Computed values

crystal, space group, system, theory, remark, ΔE_sub [eV]
Heusler ScCu2In, Fm-3m, "Al substituting for In, 1 in 8", PBE, doubtful, -0.41